According to ωB97X-D3(BJ), gaseous YMe2⁻ (singlet, anion of: dimethylyttrium) has a Y-C distance (center to ligand) of 2.372 Å and a C-Y-C angle of 116 degrees.
According to PBE0-D3(BJ), gaseous YMe3 has a Y-C distance (centre to ligand) of 2.338 Å, an intrinsic atomic orbital charge on the central Y of 1.43 e and a Bader charge on the central Y of 2.00 e.
According to PBE0-D3(BJ), gaseous Y(iBu)Cl2 has a Y-C distance (centre to ligand) of 2.286 Å, a Y-Cl distance (centre to ligand) of 2.466 Å, an intrinsic atomic orbital charge on the central Y of 1.25 e and a Bader charge on the central Y of 2.07 e.
At the PBE0-D3(BJ) level, gaseous Y(iPr)3 shows a Y-C distance (centre to ligand) of 2.330 Å, an intrinsic atomic orbital charge on the central Y of 1.17 e and a Bader charge on the central Y of 1.92 e.